{"formula": "RhO₂ on an AlN(0001) substrate", "xc": "r²SCAN", "areal energy density of the interface [J/m2]": -4.94}
{"formula": "WB₂ on a SiGe(110) substrate", "xc": "r²SCAN", "areal energy density of the interface [J/m2]": 1.79}
{"formula": "ScGa on 4H-SiC(000-1)", "xc": "r²SCAN", "areal energy density of the interface [J/m2]": 1.33}
{"formula": "ScAu on a β-Ga₂O₃(001) substrate", "xc": "r²SCAN", "areal energy density of the interface [J/m2]": -3.18}
{"formula": "La₃In on a ZnTe(110) substrate", "xc": "r²SCAN", "areal energy density of the interface [J/m2]": -1.92}
{"formula": "TiSi₂ on a Si(001) substrate, with Be segregation", "xc": "r²SCAN", "areal energy density of the interface [J/m2]": 1.54}
{"formula": "Ru on InP(110)", "xc": "r²SCAN", "areal energy density of the interface [J/m2]": 0.80}
{"formula": "Ni₃B on a GaN(10-10) substrate", "xc": "r²SCAN", "areal energy density of the interface [J/m2]": 1.98}
{"formula": "YIn₃ on a GaN(10-10) substrate", "xc": "r²SCAN", "areal energy density of the interface [J/m2]": 0.64}
{"formula": "NiAl on an AlGaN₂(0001) substrate", "xc": "r²SCAN", "areal energy density of the interface [J/m2]": 1.76}
{"formula": "ZrNi₂Si₂ on a 3C-SiC(110) substrate", "xc": "r²SCAN", "areal energy density of the interface [J/m2]": 2.62}
{"formula": "Li on CdS(000-1)", "xc": "r²SCAN", "areal energy density of the interface [J/m2]": -4.01}